First-principles data

HgIn$_2$NbF$_6$ (P-3) by r²SCAN+rVV10 → volume 17.4 Å³ per atom